When the breaking of the Si-N bond of the SiN_x model cluster Si(NHSiH3)2(NH2)-NHSiH3 by the H3PO4/H3O⁺ pair in water (associative mechanism, not the lowest pathway located, 3 additional explicit waters, preformed etchant complex at 1 mol/L) is calculated with LC-ωPBE-D3(BJ)/SMD//B3LYP-D4 (remark: this method missed its lab check; rough, as a constrained structure stands in for a saddle; ωB97M-V's Si-N barriers are far below those from measured etch rates), the Gibbs energy barrier at 25 °C (largest rise from the reactants or any minimum reached first) is 48.9 kJ/mol.
When Si3H8* → SiH3SiH2SiH2* + H* on Co/Si-terminated CoSi(100) with 3.4 preadsorbed CO per nm² (surface cell area 1.17 nm²) is calculated with harmonic transition-state theory on rev-vdW-DF2 (remark: this method missed its lab check on clean surfaces' barriers; an adsorbate has partly split), the log10 of the backward rate constant in s⁻¹ (300 °C, per site at unit coverages) is 6.8.
When the recoil ejection of HfF from the surface of hydroxylated monoclinic HfO2(001), with 7.6 bridging OH per nm², then modified (added HF: 5.7 per nm²) (E_recoil = 13.02 eV applied to HfF as a whole, directed along the outward surface normal, 5 Hf-O and 1 Hf-F surface bonds, Hf 1.93 Å below the topmost atom, 1.06 nm² cell, 0 K, single trajectory) is calculated with r2SCAN molecular dynamics (remark: may be off, as the trajectory didn't conserve energy well), the angle of its flight from the normal (as the HfF2(OH)2(OH2) comes clear) is 31 degrees, the kinetic energy of its lateral motion (as the HfF2(OH)2(OH2) comes clear) is 0.15 eV, the kinetic energy of its rotation and vibration (as the HfF2(OH)2(OH2) comes clear) is 0.89 eV, the kinetic energy of the slab (as the HfF2(OH)2(OH2) comes clear) is 2.81 eV and the largest displacement in the slab (as the HfF2(OH)2(OH2) comes clear) is 4.06 Å.
We ran DFT-PBEsol on diffusion of the pair of substitutional Ti and a vacancy on Ni sites along the (110) twin boundary in MnP-type NiSi (remark: not checked against measurements) and found that its migration barrier (along [001]) is 2.35 eV, its migration barrier (along [1-10]) is 2.62 eV, its migration barrier in the easiest direction minus the bulk's is 0.03 eV and its migration barrier in the easiest direction minus the bulk's, plus the segregation energy is -1.21 eV.
We ran r2SCAN on HSE06 geometries on F on O's site next to Zn on Al's site in α-Al2O3 [R-3c] (charge +1, spin 1/2, about C1 symmetry, nucleus: O with 3 Al at 1.91 to 2.00 Å, with the most spin) (remark: in a test radical the isotropic part was over 25% off the all-electron value) and found that its isotropic ¹⁷O hyperfine coupling a is -74.4 MHz and its axial ¹⁷O hyperfine coupling b (A∥ = a + 2b) is -88.9 MHz.
When an O atom (neighbours Zn at 1.91 Å (which has 3 O), Zn at 1.97 Å (4 O), In at 2.15 Å (5 O), Zn at 2.19 Å (5 O)) in non-crystalline In–Ga–Zn oxide with [In]:[Ga]:[Zn] = 2:1:1 (sample 7, generated by quenching, no defect introduced, smeared by 1 eV, energy axis anchored to the peak position measured for ZnO) is calculated with LAK with a full core hole on r2SCAN geometries (remark: such values missed their lab check; a learned potential made the glass), the onset of the O K-edge absorption (where the cross-section reaches 0.25 Mb) is 531.85 eV, the centroid of the O K-edge absorption (over 528 to 548 eV) is 538.19 eV, the peak energy of the O K-edge absorption (1st of 3 peaks) is 533.4 eV, the peak energy of the O K-edge absorption (2nd of 3 peaks) is 537.8 eV and the peak energy of the O K-edge absorption (3rd of 3 peaks) is 542.1 eV.
When atomic I on tetragonal-phase WSi2(112), Si termination, precovered by 4.0 N(CH3)2 groups per nm² (surface cell area 1.24 nm²) is calculated with rev-vdW-DF2, the net Bader charge on the adsorbate is -0.45 e, the work function change on adsorption is 0.32 eV and the highest harmonic wavenumber of the adsorbate is 110 cm-1.
When an O dangling bond (backed by one Si) near the interface of SiO2 on 3C-SiC(001) (3.6 Å into the amorphous SiO2 from interface 1, Fermi level at the VBM of 3C-SiC, against H2 molecules) is calculated with HISS (remark: one site in one model; not checked against measurements), the formation energy from the H-passivated site (charge 0) is 3.30 eV.
When an F atom (bonded to Al of the surface) of reacted F2 (split into 2 × F (on Al)) on clean (10-10)-oriented AlN surface (coverage = 1.08/nm2) is calculated with r2SCAN ΔSCF on r2SCAN+rVV10 geometries (remark: its lab check passed, but had no case like this; other products may be lower), the core-level F 1s binding energy (from the vacuum level of the adsorbate-free surface, calibrated to one measured line) is 689.23 eV.
When an O atom (bonded to 1 In and 3 Zn; 3.34 Å from the defect) at an O vacancy with one H 4.4 Å away (charge +1; as H on metal; the missing O was bonded to 2 Ga and 1 Zn; the metals nearest to the vacant site are Ga at 1.8 Å, Ga at 2.0 Å, Zn at 2.7 Å, Zn at 2.9 Å and Zn at 3.2 Å) in amorphous InGaZnO4 quenched at 3 K/ps is calculated with DFT-r2SCAN (remark: not checked against measurements; a learned potential made the glass; without the cell's charged background, about 0.2 eV higher per unit of positive charge; with the core hole its sign may differ), the initial-state O 1s binding-energy shift (relative to its element's mean in the defect-free film) is 0.32 eV and the initial-state O 1s binding-energy shift (relative to the same atom without the defect) is -0.06 eV.
We ran G0W0@ωB97X-D3(BJ)//ωB97X-D3(BJ) on gaseous CCl2BrI (name: bromodichloroiodomethane) and found that its binding energy of occupied level 7 (counted from the highest, with levels of like energy grouped) is 15.8 eV, its binding energy of occupied level 8 (counted from the highest, with levels of like energy grouped) is 16.2 eV and its binding energy of occupied level 9 (counted from the highest, with levels of like energy grouped) is 19.6 eV.
We ran TASK on interstitial O near the interface of amorphous HfO2 on amorphous InGa3Zn2O8 (2.5 Å into the amorphous HfO2 from interface 1, bonded to 2 Hf + 1 O at charge +2, bonded to 3 Hf + 1 Zn at charge -2) (remark: one site in one model; shallow levels aren't counted; includes a wider rearrangement of the stack; the defect moves or rebonds away from this site; its depth differs with its charge) and found that its stable charge with the Fermi level at the VBM of amorphous InGa3Zn2O8 is 2 e and its stable charge with the Fermi level at the CBM of amorphous InGa3Zn2O8 is -2 e.
We ran DFT-r2SCAN on tin at a Σ3 (112)[1-10] symmetrical tilt grain boundary in face-centered cubic iridium (replacing Ir, 1.38 solute atoms per nm²) and found that its shortest Sn-Ir distance is 2.65 Å, its Bader charge of the Sn solute is 1.11 e and its expansion normal to the boundary, relative to the clean one is 0.06 Å.
We ran r2SCAN+rVV10 on the etch step (*N)(*O)2Si(NH2) + HF(g) + H2O(g) → (*O)2SiF(NH2) + *NH + H2O(g) (HF breaking the Si-N back bond, with H2O as the proton's relay) on amorphous Si2N2O with 1.7 NH2, 3.4 OH and 3.4 NH per nm² (at the Si that starts bonded to O at 1.63, O at 1.64, N at 1.71 and N at 1.72 Å, whose 1.72 Å bond breaks, 1.18 nm² cell) (remark: one patch of a glass that a learned potential made; one site of one small amorphous model; the surface is metastable, as it has a lower form) and found that its zero-point correction to the activation barrier (from the adsorbed state) is -0.08 eV, its zero-point correction to the transition-state energy (relative to the separated reactants) is 0.09 eV and its zero-point correction to the co-adsorption energy of both molecules before reaction is 0.17 eV.
We ran r2SCAN+rVV10//rev-vdW-DF2 on atomic I adsorbed on Ni-terminated δ-Ni2Si(100) (axes b < a < c) precovered with 22.9 Ni per nm² (surface cell area 1.05 nm²) (remark: the same calculation in rev-vdW-DF2 missed its lab check on clean surfaces; may include the slab's own magnetism) and found that its adsorption energy (negative if bound) is -3.45 eV and its change in adsorption energy from the clean surface (positive if weaker) is -0.21 eV.
We ran DFT-HSE06 on Ge on S's site in Zn4SeS3 [P-43m] (an ordered alloy) (remark: a further charge may be stable) and found that its highest stable charge is 4 e and its lowest stable charge is -2 e.
When 4H-SiC (P63mc) with Zn on 1.56% of the Si sites (7.6×10²⁰ cm⁻³) (periodic array of neutral dopants, site beside 4 C (hexagonal), at the undoped r2SCAN lattice, site symmetry 3m, no spin-orbit coupling) is calculated with TASK on r2SCAN geometries (remark: not checked against measurements; another form is close in energy, and other methods may prefer it; the valence band edge is ill-defined), the shift on doping of the lowest level into which the valence band edge splits (majority spin) is -0.252 eV, the spectral weight of the lowest level into which the valence band edge splits (majority spin) is 27 %, the shift on doping of the second-lowest level into which the valence band edge splits (majority spin) is 0.114 eV and the spectral weight of the second-lowest level into which the valence band edge splits (majority spin) is 70 %.
We ran B3LYP-D4/C-PCM on the third transition state for cleavage of the Y–O bond in the Y2O3 cluster model Y(OH)F(H2O)-OY(OH)2(H2O) by HF2⁻ in aqueous solution (3 further explicit waters, etchant at 1 mol/L, a path on which the metal first binds the new group; at this point: Y-O forms and Y-O breaks) and found that its Y-O distance (bond to the leaving group) is 3.125 Å, its magnitude of the imaginary frequency is 72 cm-1, its Y-O distance (forming bond) is 2.463 Å and its angle between the forming bond and the bond to the leaving group is 52 degrees.
When the band of the Ge-Si stretch of Si bonded to three C and Ge (mixed with the skeletal bend at Si bonded to three C and Ge; one mode per cell) at the reacting site after the step Ge-H* + SiMe3(NMe2) → Ge-SiMe3* + HNMe2 on Ge(111), with one H on each top Ge atom (1.2 nm² cell) is calculated with rev-vdW-DF2 (remark: the product may have lower forms), the harmonic wavenumber is 318 cm-1.
When a Ge substitutional on Si adjacent to a Be substitutional on Si in 4H-silicon carbide (4H polytype, charge -1, spin 1/2, on the hexagonal site of Si and the hexagonal site of Si, about C1 symmetry, nucleus: Si with 4 C at 1.86 to 1.90 Å, 1.86 Å from the atom with the most spin) is calculated with r2SCAN on HSE06 geometries, the net spin on the atom (in its Voronoi cell) is 0.004 electrons.
When an In atom (bonded to 5 O; 2.82 Å from the defect) at interstitial H (charge -1; as a hydroxyl; nearest metals Ga at 2.4 Å, Ga at 2.7 Å, Ga at 2.7 Å, Zn at 2.7 Å and Zn at 2.7 Å) in non-crystalline In–Ga–Zn oxide with [In]:[Ga]:[Zn] = 1:3:2 is calculated with HSE06 on r2SCAN geometries (remark: such values missed their lab check, which had only other elements; a learned potential made the glass; metals trap two of the electrons, and in HSE06 such forms are almost never as stable as charge +1; includes a lasting rearrangement of the glass), the quadrupole coupling C_Q of ¹¹⁵In is -114 MHz.
When a C atom (in C2H5O2; bonded to 3 H and C) of reacted acetic acid (turned into C2H5O2 (with H from the slab, on Si)) on α-cristobalite SiO2(101) with 4.9 Si-H groups per nm² (coverage = 0.61/nm2) is calculated with r2SCAN+rVV10 (remark: other products may be lower), the bond length C-H is 1.09 Å, the bond length C-C is 1.51 Å and the height above the adsorbate-free surface's top heavy atom is 2.9 Å.
When cleavage of Si2Cl6* to 2 SiCl3* on Si-terminated NiSi2(111) at 5.2 CH2CHCH2 nm⁻² precoverage (surface cell area 1.15 nm²) is calculated with r2SCAN+rVV10//rev-vdW-DF2 (remark: the same calculation in rev-vdW-DF2 missed its lab check on clean surfaces' barriers; the layer has a lower arrangement that the search missed; the barrier may be too high, as the path starts above the reactants' lowest state; the surface itself rearranges; the layer rearranges into a higher form than its reference, and a lower one may exist; the search may have missed a lower arrangement of the layer; the barrier may be too low, as DFT didn't follow the whole path), the energy of the transition state relative to the gas-phase reactant is 5.99 eV.
When the second intermediate in the aqueous cleavage of the Si-O bond of Si(OSiH3)3-OH (a cluster model of SiO2) by water (helped by ethylenediamine) (3 further explicit waters, etchant at 1 mol/L, associative path; at this point: adduct) is calculated with ωB97M-V/SMD//B3LYP-D4, the Si-O Wiberg bond order (bond to the leaving group) is 0.68, the intrinsic atomic orbital charge on the central Si is 1.84 e and the intrinsic atomic orbital charge on the leaving O is -0.87 e.